Relaxed structures from a DFT study of interstitial O near the interface of SiO2 on Si0.5Ge0.5(001) strained to Si

They can include metastable forms and reference structures, such as a clean host or a free molecule. Learned potentials proposed many of the starting structures, and made any amorphous part.

A periodic cell (Ge44H6O70Si89), relaxed in r2SCAN:
209
Lattice="10.8886 0 0 0 10.8886 0 0.5626 0.159 30.5215" pbc="T T T"
O 2.842 8.136 0.127
O 8.361 2.641 0.242
Si 4.364 4.119 0.616
Si 1.668 7.062 0.573
Si 3.914 9.297 0.617
Si 1.293 1.212 0.698
Si 7.261 1.516 0.744
Si 7.464 7.313 0.739
Si 9.101 9.063 0.71
Si 9.43 3.757 0.829
Si 2.768 5.366 1.851
Ge 0.099 8.204 1.935
Ge 5.593 8.2 1.933
Ge 5.689 2.766 2.022
Si 8.285 5.466 1.98
Si 2.789 10.853 1.994
Si 8.251 10.778 2.084
Ge 0.088 2.611 2.168
Ge 4.168 6.734 3.285
Ge 4.198 1.363 3.352
Si 1.512 4.063 3.391
Si 6.992 4.119 3.446
Ge 9.686 6.764 3.412
Si 1.443 9.527 3.399
Ge 9.601 1.208 3.52
Si 6.855 9.525 3.471
Si 2.815 8.143 4.702
Si 2.863 2.738 4.783
Si 8.293 2.696 4.803
Ge 0.148 5.378 4.845
Ge 5.519 5.393 4.795
Si 8.282 8.164 4.781
Ge 0.12 10.778 4.923
Ge 5.513 10.872 4.864
Ge 1.522 1.359 6.222
Si 9.645 3.983 6.187
Si 4.169 4.059 6.229
Ge 1.53 6.814 6.224
Ge 6.933 6.781 6.177
Si 4.078 9.491 6.157
Ge 6.957 1.361 6.252
Si 9.586 9.455 6.269
Si 8.248 5.289 7.505
Ge 5.471 8.165 7.53
Ge 5.561 2.742 7.646
Si 2.84 5.404 7.631
Si 2.807 10.825 7.625
Ge 11.019 2.717 7.664
Ge 10.99 8.154 7.676
Si 8.276 10.823 7.662
Ge 9.581 6.609 8.9
Si 6.812 9.488 8.935
Ge 4.163 1.337 9.014
Si 6.967 4.064 9.045
Ge 4.176 6.79 9.05
Ge 9.641 1.316 9.097
Si 1.526 4.074 9.052
Si 1.484 9.534 9.083
Si 8.103 7.961 10.127
Si 2.946 2.809 10.436
Ge 11.005 5.389 10.441
Ge 5.553 10.868 10.435
Ge 0.305 0.123 10.546
Si 8.309 2.749 10.468
Ge 5.622 5.435 10.456
Si 2.852 8.211 10.453
O 9.226 8.978 10.7
Ge 1.518 6.799 11.838
Ge 6.924 1.391 11.865
Ge 1.689 1.485 11.912
Si 4.261 4.117 11.864
Si 9.667 4.066 11.886
Ge 7.014 6.817 11.88
Si 4.173 9.575 11.862
Si 9.848 9.734 11.997
Si 2.918 5.443 13.247
Ge 5.609 8.268 13.204
Si 8.239 10.865 13.238
Ge 11.095 2.771 13.291
Si 8.368 5.434 13.29
Ge 11.029 8.153 13.285
Si 2.914 10.918 13.348
Ge 5.589 2.812 13.367
Ge 9.635 1.301 14.551
Ge 4.287 6.877 14.627
Si 1.527 9.473 14.61
Si 1.618 4.114 14.675
Si 7.051 4.167 14.749
Si 6.938 9.555 14.693
Ge 4.215 1.423 14.845
Ge 9.667 6.801 14.776
Si 10.97 10.745 15.883
Si 8.41 2.708 16.012
Si 2.861 8.199 16.012
Ge 11.16 5.421 16.117
Ge 5.835 5.726 16.117
Si 8.292 8.253 16.1
Si 3.046 3.015 16.235
Ge 5.655 10.912 16.2
O 1.111 0.921 16.586
Si 10.12 3.648 17.288
Si 7.354 1.186 17.442
Si 4.261 4.62 17.367
Si 1.866 6.608 17.419
Si 4.027 9.634 17.399
Si 9.473 9.769 17.387
Si 0.835 2.025 17.74
O 2.33 2.675 17.732
Ge 6.971 7.188 17.783
O 3.1 5.652 17.928
O 8.45 10.948 17.932
H 3.101 10.58 18.085
O 5.053 3.986 18.641
H 9.718 4.04 18.65
O 1.147 7.222 18.745
O 10.031 8.974 18.713
O 6.837 2.012 18.753
Si 5.384 8.568 18.913
O 0.355 1.202 19.051
Si 6.355 3.415 19.401
O 7.585 4.481 19.431
O 9.625 6.429 19.487
Si 10.669 7.681 19.467
Si 8.043 6.036 19.664
O 6.001 9.849 19.761
O 4.791 7.539 20.056
Si 10.946 1.244 20.637
O 5.875 3.128 20.901
O 9.355 1.188 20.999
O 11.073 8.147 20.962
O 0.689 2.624 21.159
O 7.762 6.334 21.25
Si 5.67 10.423 21.246
O 4.673 0.803 21.279
O 0.724 10.791 21.273
O 3.279 2.985 21.501
Si 4.735 2.356 21.739
Si 4.589 7.684 21.663
O 1.61 4.986 21.89
Si 10.953 9.451 21.91
O 7.057 10.924 21.881
O 3.062 7.287 22.009
Si 8.619 0.27 22.127
Si 1.803 3.366 22.054
O 4.956 9.216 22.07
O 9.369 9.723 22.146
O 5.542 6.684 22.492
Si 7.037 6.114 22.689
Si 2.349 6.085 22.822
O 7.007 4.554 23.148
O 5.217 2.534 23.278
O 0.792 9.174 23.317
O 8.775 0.98 23.563
O 1.538 2.839 23.555
O 3.488 5.245 23.61
O 1.359 6.695 23.936
O 7.736 6.966 23.875
Si 6.219 3.503 24.11
H 1.992 3.243 24.303
Si 0.682 8.057 24.476
O 10.042 7.727 24.792
Si 8.099 1.201 25.006
O 7.216 2.558 24.958
O 5.353 4.369 25.171
Si 3.925 5.112 25.15
Si 8.597 7.208 25.221
O 7.192 10.789 25.402
O 2.752 4.189 25.799
O 4.026 6.566 25.834
O 1.384 8.602 25.807
O 9.314 1.411 26.049
O 8.717 5.798 26.028
O 7.966 8.358 26.181
O 5.443 8.811 26.181
Si 6.883 9.543 26.404
H 2.83 10.603 26.372
O 0.763 2.662 26.641
Si 4.553 7.655 26.91
Si 2.162 9.434 26.953
Si 2.036 3.545 27.097
Si 10.166 2.217 27.151
O 9.376 3.596 27.495
Si 8.973 5.171 27.5
O 3.279 8.409 27.571
O 3.123 2.599 27.823
O 5.284 4.148 27.911
O 6.904 10.161 27.907
O 5.43 6.83 28.005
O 1.621 4.757 28.071
O 1.111 9.944 28.077
O 5.382 1.443 28.239
O 10.184 6.023 28.193
O 7.606 5.324 28.343
O 10.373 1.179 28.386
Si 4.568 2.812 28.508
Si 6.02 5.437 28.591
Si 6.153 0.219 28.983
Si 0.583 5.515 29.046
Si 11.016 10.743 29.082
O 9.89 9.718 29.657
O 1.406 6.709 29.76
H 7.711 7.243 29.834
O 5.091 10.203 29.811
O 7.247 0.901 29.949
O 4.406 3.113 30.093
O 10.912 4.451 30.116
H 2.41 2.243 30.186
O 5.731 5.371 30.192
O 0.914 0.29 30.422

A periodic cell (Ge44H6O70Si89), relaxed in r2SCAN:
209
Lattice="10.8886 0 0 0 10.8886 0 0.5626 0.159 30.5215" pbc="T T T"
O 2.84 8.178 0.124
O 8.36 2.688 0.237
Si 4.365 4.159 0.615
Si 1.667 7.102 0.571
Si 3.913 9.34 0.61
Si 1.291 1.26 0.685
Si 7.261 1.564 0.745
Si 7.464 7.373 0.728
Si 9.099 9.121 0.712
Si 9.43 3.801 0.826
Si 2.774 5.41 1.856
Ge 0.093 8.248 1.925
Ge 5.593 8.249 1.928
Si 2.787 0.016 1.976
Ge 5.698 2.825 2.027
Si 8.291 5.527 1.962
Si 8.254 10.839 2.096
Ge 0.086 2.649 2.165
Ge 4.191 1.418 3.331
Ge 4.183 6.78 3.289
Si 1.509 4.103 3.387
Si 6.998 4.205 3.433
Ge 9.688 6.811 3.414
Si 1.432 9.578 3.375
Ge 9.594 1.28 3.544
Si 6.855 9.573 3.468
Si 2.797 8.187 4.669
Ge 5.499 0.04 4.838
Si 2.87 2.789 4.778
Si 8.305 2.821 4.805
Ge 0.147 5.416 4.846
Ge 5.55 5.467 4.824
Si 8.283 8.213 4.782
Ge 0.117 10.818 4.917
Si 4.037 9.551 6.108
Ge 1.512 1.41 6.205
Ge 6.926 1.478 6.173
Si 4.18 4.117 6.221
Ge 1.544 6.843 6.209
Ge 6.953 6.87 6.233
Si 9.631 4.097 6.254
Si 9.579 9.5 6.272
Ge 5.431 8.275 7.497
Si 8.256 0.081 7.551
Ge 5.571 2.812 7.645
Si 2.869 5.45 7.639
Si 8.291 5.443 7.642
Si 2.801 10.878 7.602
Ge 11.025 2.762 7.661
Ge 11.013 8.181 7.658
Si 6.711 9.759 8.798
Ge 4.149 1.392 8.985
Si 1.588 4.051 9.042
Ge 4.226 6.836 9.049
Si 1.514 9.53 9.044
Ge 9.625 1.345 9.06
Si 6.992 4.1 9.066
Ge 9.768 6.659 9.071
O 7.536 8.628 9.602
Ge 5.506 0.062 10.432
Si 2.866 8.207 10.449
Si 2.902 2.742 10.455
Si 8.32 2.753 10.476
Ge 0.237 5.299 10.492
Ge 5.636 5.439 10.48
Ge 11.028 10.833 10.478
Si 8.544 7.902 10.631
Si 4.208 9.549 11.847
Ge 1.591 1.328 11.86
Ge 6.94 1.383 11.87
Si 9.702 4.019 11.911
Si 4.259 4.067 11.868
Ge 1.589 6.758 11.863
Si 9.688 9.454 11.899
Ge 7.068 6.689 11.999
Ge 5.636 8.223 13.204
Si 8.241 10.775 13.182
Ge 11.108 2.685 13.291
Si 2.954 5.393 13.275
Ge 11.035 8.078 13.271
Si 2.904 10.851 13.33
Ge 5.599 2.775 13.38
Si 8.392 5.309 13.383
Ge 9.629 1.209 14.521
Ge 4.313 6.834 14.64
Si 1.52 9.412 14.602
Si 1.626 4.054 14.67
Si 6.948 9.515 14.692
Ge 4.206 1.372 14.825
Si 7.049 4.075 14.815
Ge 9.684 6.741 14.796
Si 10.967 10.686 15.88
Si 8.419 2.603 16.018
Si 2.857 8.137 16.009
Ge 11.174 5.358 16.127
Ge 5.853 5.687 16.141
Si 8.303 8.208 16.097
Si 3.06 2.968 16.227
Ge 5.655 10.873 16.192
O 1.107 0.874 16.568
Si 10.122 3.581 17.28
Si 4.272 4.569 17.373
Si 1.876 6.548 17.433
Si 4.022 9.589 17.38
Si 9.48 9.714 17.395
Si 7.359 1.12 17.465
Si 0.846 1.973 17.73
O 2.344 2.616 17.721
Ge 6.983 7.159 17.794
O 3.11 5.594 17.944
O 8.442 10.871 17.957
H 3.1 10.538 18.067
O 5.065 3.925 18.641
H 9.698 3.967 18.637
O 10.047 8.918 18.714
O 6.859 1.965 18.77
O 1.162 7.167 18.759
Si 5.381 8.541 18.906
O 0.376 1.156 19.047
Si 6.371 3.372 19.407
O 7.591 4.45 19.438
O 9.64 6.378 19.497
Si 10.683 7.631 19.478
Si 8.053 6.004 19.67
O 5.982 9.833 19.75
O 4.781 7.518 20.049
Si 10.965 1.21 20.632
O 5.895 3.097 20.911
O 9.372 1.157 20.987
O 11.077 8.111 20.972
O 0.709 2.589 21.155
Si 5.673 10.4 21.242
O 4.681 0.783 21.297
O 7.768 6.322 21.251
O 0.741 10.757 21.27
O 3.294 2.973 21.501
Si 4.746 2.338 21.749
Si 4.582 7.664 21.655
O 1.612 4.962 21.893
Si 10.966 9.423 21.914
O 7.071 10.888 21.863
O 3.054 7.272 22.004
Si 8.629 0.248 22.12
Si 1.814 3.342 22.052
O 4.959 9.192 22.065
O 9.385 9.705 22.159
O 5.535 6.66 22.477
Si 7.034 6.106 22.686
Si 2.346 6.067 22.82
O 7.015 4.547 23.145
O 5.223 2.527 23.288
O 0.81 9.152 23.319
O 8.772 0.982 23.545
O 1.555 2.815 23.555
O 3.495 5.239 23.607
O 1.355 6.672 23.938
O 7.711 6.97 23.877
Si 6.225 3.503 24.111
H 1.993 3.236 24.302
Si 0.677 8.035 24.476
O 10.03 7.716 24.765
Si 8.115 1.212 24.995
O 7.229 2.566 24.959
Si 3.938 5.125 25.147
O 5.363 4.376 25.17
Si 8.585 7.214 25.215
O 7.211 10.803 25.402
O 2.764 4.213 25.804
O 4.047 6.586 25.816
O 1.359 8.57 25.822
O 9.339 1.433 26.027
O 8.705 5.808 26.028
O 7.97 8.371 26.178
O 5.449 8.841 26.182
H 2.802 10.591 26.324
Si 6.893 9.563 26.406
O 0.771 2.698 26.64
Si 4.561 7.678 26.899
Si 2.148 9.431 26.939
Si 10.174 2.242 27.139
Si 2.046 3.574 27.102
O 9.373 3.614 27.489
Si 8.973 5.189 27.5
O 3.28 8.422 27.557
O 3.128 2.625 27.831
O 5.287 4.179 27.912
O 6.916 10.191 27.907
O 5.441 6.858 27.995
O 1.633 4.788 28.074
O 1.11 9.96 28.067
O 5.394 1.476 28.236
O 10.19 6.043 28.183
O 10.38 1.205 28.372
O 7.613 5.347 28.354
Si 4.576 2.842 28.511
Si 6.025 5.467 28.59
Si 6.162 0.251 28.98
Si 0.59 5.546 29.042
Si 11.023 10.772 29.07
O 9.891 9.762 29.656
O 1.408 6.743 29.758
H 7.714 7.304 29.822
O 5.094 10.234 29.8
O 7.247 0.935 29.957
O 4.417 3.143 30.097
O 10.919 4.483 30.113
H 2.396 2.309 30.182
O 5.727 5.412 30.19
O 0.932 0.326 30.401

A periodic cell (Ge44H6O70Si89), relaxed in r2SCAN:
209
Lattice="10.8886 0 0 0 10.8886 0 0.5626 0.159 30.5215" pbc="T T T"
O 2.886 8.172 0.131
O 8.407 2.681 0.245
Si 4.414 4.16 0.623
Si 1.711 7.1 0.582
Si 3.965 9.328 0.619
Si 1.353 1.25 0.68
Si 7.52 7.386 0.728
Si 9.159 9.126 0.73
Si 7.307 1.558 0.753
Si 9.475 3.801 0.82
Si 2.825 5.414 1.865
Si 8.339 5.537 1.946
Ge 5.645 8.239 1.942
Si 2.852 0.01 1.982
Ge 5.744 2.814 2.035
Ge 0.158 8.255 1.951
Ge 0.153 2.659 2.143
Si 8.304 10.839 2.107
Ge 4.227 6.778 3.312
Ge 4.256 1.395 3.358
Si 1.565 4.099 3.391
Si 7.041 4.229 3.409
Ge 9.73 6.811 3.413
Si 1.53 9.575 3.401
Ge 9.66 1.294 3.522
Si 6.904 9.569 3.477
Si 8.378 2.866 4.748
Si 2.902 8.203 4.739
Si 2.927 2.778 4.781
Ge 0.207 5.431 4.836
Ge 5.58 5.441 4.834
Si 8.322 8.204 4.788
Ge 5.578 0.026 4.882
Ge 0.196 10.839 4.889
Ge 7.037 1.524 6.118
Ge 1.594 1.394 6.213
Si 9.7 4.099 6.234
Ge 1.599 6.837 6.223
Ge 6.992 6.831 6.231
Si 4.182 9.52 6.229
Si 9.672 9.501 6.218
Si 4.227 4.077 6.254
Si 8.514 0.238 7.435
Ge 0.249 2.815 7.627
Si 8.308 5.393 7.613
Ge 5.519 8.139 7.642
Ge 0.149 8.174 7.648
Si 2.848 10.846 7.635
Ge 5.625 2.74 7.662
Si 2.889 5.42 7.653
O 7.434 10.526 8.483
Ge 4.203 1.322 9.03
Ge 9.766 1.445 9.027
Ge 9.651 6.742 9.025
Si 1.584 4.099 9.066
Si 6.994 4.087 9.068
Ge 4.186 6.765 9.102
Si 1.516 9.518 9.058
Si 6.664 9.358 9.29
Si 2.893 2.719 10.448
Si 8.307 2.713 10.448
Ge 11.015 5.35 10.459
Ge 5.613 5.394 10.513
Ge 8.24 8.063 10.492
Si 2.823 8.173 10.477
Ge 11.015 10.835 10.467
Ge 5.38 10.821 10.607
Si 9.584 9.482 11.836
Ge 1.549 1.334 11.868
Ge 6.896 1.352 11.86
Si 4.213 4.039 11.885
Si 9.625 4.035 11.89
Ge 1.508 6.744 11.863
Si 6.952 6.727 11.956
Si 4.048 9.505 11.989
Ge 10.938 8.1 13.221
Ge 5.569 8.184 13.229
Si 8.198 10.784 13.193
Ge 11.046 2.707 13.273
Si 2.892 5.382 13.27
Si 8.296 5.37 13.317
Ge 5.557 2.754 13.38
Si 2.781 10.863 13.408
Ge 9.58 1.227 14.521
Si 1.399 9.404 14.619
Si 1.57 4.05 14.669
Ge 4.244 6.808 14.661
Si 6.894 9.508 14.687
Ge 4.155 1.37 14.841
Si 6.994 4.102 14.783
Ge 9.614 6.754 14.765
Si 10.889 10.701 15.902
Si 8.357 2.625 16.001
Si 2.784 8.138 15.998
Ge 11.107 5.367 16.104
Si 8.256 8.217 16.095
Si 3.012 2.976 16.231
Ge 5.797 5.677 16.156
Ge 5.595 10.858 16.194
O 1.06 0.87 16.574
Si 10.066 3.587 17.267
Si 4.211 4.576 17.392
Si 1.81 6.554 17.418
Si 3.959 9.577 17.384
Si 9.409 9.734 17.41
Si 7.288 1.136 17.45
Si 0.795 1.981 17.725
O 2.291 2.624 17.721
Ge 6.936 7.166 17.787
O 3.04 5.601 17.941
O 8.367 10.89 17.962
H 3.042 10.531 18.069
H 9.648 3.976 18.626
O 6.781 1.986 18.749
O 4.986 3.945 18.679
O 1.099 7.192 18.736
O 9.974 8.937 18.731
Si 5.336 8.541 18.908
O 11.218 1.174 19.049
Si 6.31 3.386 19.41
O 7.533 4.46 19.426
O 9.593 6.384 19.482
Si 10.627 7.645 19.472
Si 8.007 6.01 19.661
O 5.934 9.838 19.747
O 4.77 7.508 20.06
Si 10.939 1.213 20.636
O 5.866 3.098 20.921
O 9.348 1.157 20.994
O 11.038 8.11 20.966
O 0.69 2.584 21.171
O 7.741 6.321 21.246
Si 5.652 10.396 21.248
O 4.664 0.78 21.321
O 0.719 10.754 21.257
O 3.274 2.961 21.541
Si 4.573 7.657 21.666
Si 4.731 2.334 21.774
O 1.597 4.956 21.907
Si 10.95 9.421 21.911
O 7.058 10.874 21.86
O 3.044 7.263 22.009
Si 8.612 0.247 22.128
Si 1.791 3.336 22.075
O 4.945 9.186 22.074
O 9.375 9.709 22.181
O 5.528 6.662 22.498
Si 7.029 6.104 22.691
Si 2.34 6.06 22.829
O 7.017 4.544 23.147
O 5.229 2.521 23.306
O 0.82 9.148 23.302
O 8.756 0.992 23.547
O 1.518 2.821 23.58
O 3.494 5.235 23.61
O 7.724 6.964 23.875
O 1.357 6.67 23.952
Si 6.233 3.502 24.122
H 1.977 3.231 24.32
Si 0.688 8.045 24.472
O 10.038 7.739 24.762
Si 8.125 1.22 25.009
O 7.236 2.573 24.98
Si 3.948 5.13 25.147
O 5.373 4.385 25.174
Si 8.601 7.215 25.211
O 7.229 10.806 25.418
O 2.78 4.214 25.808
O 4.063 6.591 25.815
O 1.377 8.59 25.809
O 9.363 1.444 26.025
O 8.741 5.809 26.02
O 7.979 8.363 26.18
O 5.465 8.846 26.199
H 2.84 10.592 26.328
Si 6.914 9.562 26.416
O 0.802 2.697 26.663
Si 4.577 7.675 26.906
Si 2.172 9.436 26.934
Si 10.198 2.246 27.146
Si 2.08 3.574 27.114
O 9.4 3.62 27.493
Si 9.012 5.199 27.496
O 3.29 8.415 27.559
O 3.175 2.63 27.831
O 5.345 4.171 27.918
O 6.956 10.185 27.918
O 5.456 6.851 28
O 1.684 4.794 28.087
O 1.136 9.97 28.061
O 10.238 6.05 28.168
O 5.431 1.47 28.252
O 10.397 1.204 28.378
O 7.655 5.375 28.352
Si 4.621 2.842 28.517
Si 6.066 5.47 28.594
Si 6.205 0.246 28.991
Si 0.629 5.553 29.041
Si 11.057 10.778 29.073
O 9.937 9.763 29.671
O 1.439 6.746 29.773
H 7.765 7.333 29.819
O 5.143 10.222 29.81
O 7.291 0.93 29.966
O 4.457 3.152 30.101
O 10.946 4.483 30.096
H 2.472 2.277 30.168
O 5.78 5.411 30.197
O 0.976 0.331 30.4

A periodic cell (Ge44H6O70Si89), relaxed in HSE06:
209
Lattice="10.8886 0 0 0 10.8886 0 0.5626 0.159 30.5215" pbc="T T T"
O 2.846 8.172 0.145
O 8.355 2.69 0.261
Si 4.372 4.168 0.62
Si 1.675 7.097 0.587
Si 3.915 9.335 0.628
Si 1.296 1.245 0.692
Si 9.107 9.123 0.725
Si 7.26 1.563 0.759
Si 9.426 3.8 0.845
Si 7.474 7.373 0.751
Si 2.785 5.414 1.87
Ge 0.096 8.244 1.936
Ge 5.599 8.245 1.942
Ge 5.692 2.822 2.036
Si 8.292 5.526 1.982
Si 2.78 10.89 1.992
Si 8.254 10.838 2.105
Ge 0.093 2.643 2.17
Ge 4.184 1.414 3.338
Ge 4.186 6.782 3.304
Si 1.515 4.101 3.392
Si 6.993 4.204 3.443
Ge 9.69 6.811 3.426
Si 1.431 9.571 3.392
Si 6.857 9.573 3.477
Ge 9.596 1.279 3.551
Si 2.798 8.185 4.681
Ge 5.496 0.039 4.842
Si 2.868 2.788 4.785
Si 8.305 2.822 4.807
Ge 5.549 5.466 4.835
Si 8.283 8.214 4.788
Ge 0.151 5.413 4.851
Ge 0.115 10.816 4.926
Si 4.036 9.55 6.115
Ge 1.511 1.409 6.211
Ge 6.924 1.48 6.173
Si 4.175 4.117 6.228
Ge 1.544 6.84 6.217
Ge 6.954 6.869 6.239
Si 9.629 4.096 6.256
Si 9.574 9.5 6.279
Ge 5.431 8.273 7.503
Si 8.252 0.084 7.55
Ge 5.568 2.812 7.646
Si 2.866 5.448 7.646
Si 8.291 5.439 7.643
Si 2.8 10.874 7.606
Ge 11.021 2.762 7.663
Ge 11.009 8.179 7.659
Si 6.71 9.763 8.8
Ge 4.145 1.393 8.985
Si 1.584 4.05 9.045
Si 1.512 9.528 9.044
Ge 9.621 1.344 9.062
Si 6.991 4.098 9.065
Ge 9.765 6.656 9.071
Ge 4.222 6.835 9.053
O 7.554 8.65 9.604
Ge 5.501 0.065 10.433
Si 2.86 8.207 10.449
Si 2.897 2.742 10.454
Si 8.314 2.753 10.476
Ge 0.233 5.3 10.495
Ge 5.634 5.436 10.476
Ge 11.025 10.831 10.475
Si 8.543 7.903 10.631
Si 4.199 9.55 11.844
Ge 1.588 1.325 11.856
Ge 6.937 1.381 11.872
Si 9.693 4.02 11.907
Si 4.256 4.064 11.862
Ge 1.587 6.758 11.866
Si 9.689 9.453 11.899
Ge 7.061 6.69 11.994
Ge 5.626 8.222 13.196
Si 8.239 10.769 13.178
Ge 11.101 2.684 13.28
Si 2.954 5.39 13.269
Ge 11.033 8.08 13.274
Si 2.898 10.849 13.327
Ge 5.591 2.773 13.376
Si 8.384 5.308 13.376
Ge 9.627 1.209 14.513
Ge 4.306 6.834 14.636
Si 1.519 9.416 14.605
Si 1.622 4.051 14.655
Si 6.939 9.513 14.683
Ge 4.197 1.37 14.822
Si 7.041 4.076 14.805
Ge 9.673 6.742 14.788
Si 10.96 10.686 15.876
Si 8.411 2.603 16
Si 2.853 8.135 16.007
Ge 11.171 5.358 16.104
Ge 5.85 5.69 16.135
Si 8.284 8.202 16.089
Si 3.045 2.968 16.218
Ge 5.649 10.868 16.185
O 1.09 0.859 16.591
Si 10.112 3.585 17.252
Si 7.354 1.122 17.449
Si 4.262 4.568 17.36
Si 1.869 6.542 17.42
Si 4.02 9.584 17.379
Si 9.463 9.709 17.374
Si 0.831 1.982 17.726
O 2.327 2.622 17.705
Ge 6.973 7.156 17.797
O 3.102 5.592 17.928
O 8.436 10.872 17.934
H 3.098 10.534 18.059
O 5.063 3.925 18.62
H 9.678 3.988 18.601
O 6.854 1.974 18.747
O 1.143 7.159 18.738
O 10.034 8.905 18.681
Si 5.374 8.543 18.913
O 0.357 1.201 19.059
Si 6.361 3.372 19.393
O 7.581 4.448 19.435
O 9.629 6.381 19.501
Si 10.672 7.633 19.459
Si 8.047 5.997 19.672
O 5.968 9.836 19.752
O 4.782 7.525 20.06
Si 10.952 1.235 20.642
O 5.873 3.094 20.89
O 11.074 8.135 20.941
O 9.364 1.181 21.006
O 0.696 2.606 21.18
Si 5.665 10.405 21.241
O 4.671 0.784 21.294
O 7.764 6.306 21.252
O 0.728 10.775 21.259
O 3.281 2.971 21.511
Si 4.734 2.338 21.741
Si 4.588 7.673 21.664
O 1.615 4.969 21.913
Si 10.955 9.437 21.889
O 7.064 10.895 21.853
O 3.064 7.272 22.012
Si 8.62 0.252 22.118
Si 1.809 3.35 22.07
O 4.954 9.203 22.07
O 9.375 9.711 22.129
O 5.552 6.687 22.492
Si 7.042 6.11 22.693
Si 2.347 6.08 22.832
O 6.996 4.555 23.155
O 5.222 2.526 23.273
O 0.792 9.164 23.294
O 8.76 0.955 23.556
O 1.555 2.824 23.57
O 3.489 5.256 23.625
O 1.351 6.698 23.934
O 7.747 6.962 23.875
Si 6.212 3.499 24.108
H 1.988 3.246 24.316
Si 0.68 8.065 24.465
O 10.041 7.749 24.791
O 7.22 2.561 24.945
Si 8.107 1.211 25.001
O 5.341 4.35 25.174
Si 3.931 5.123 25.16
Si 8.6 7.227 25.221
O 7.204 10.812 25.43
O 2.747 4.226 25.816
O 4.063 6.576 25.833
O 1.386 8.624 25.785
O 9.335 1.452 26.019
O 8.73 5.827 26.037
O 7.961 8.378 26.173
O 5.447 8.839 26.204
Si 6.888 9.566 26.422
H 2.828 10.618 26.37
O 0.774 2.692 26.657
Si 4.558 7.674 26.914
Si 2.155 9.446 26.94
Si 10.171 2.245 27.139
Si 2.044 3.574 27.114
O 9.379 3.621 27.489
Si 8.985 5.197 27.505
O 3.268 8.414 27.553
O 3.141 2.636 27.83
O 5.311 4.174 27.923
O 6.905 10.19 27.924
O 5.431 6.854 28.013
O 1.628 4.773 28.097
O 1.097 9.953 28.058
O 10.2 6.041 28.198
O 5.389 1.477 28.265
O 7.62 5.364 28.348
O 10.365 1.192 28.36
Si 4.582 2.849 28.521
Si 6.035 5.469 28.598
Si 6.16 0.251 29
Si 0.592 5.54 29.061
Si 11.019 10.769 29.065
O 9.898 9.762 29.671
O 1.419 6.726 29.779
H 7.731 7.293 29.847
O 5.098 10.238 29.827
O 7.245 0.934 29.973
O 4.406 3.168 30.099
O 10.909 4.492 30.135
H 2.44 2.289 30.208
O 5.747 5.409 30.197
O 0.937 0.336 30.383
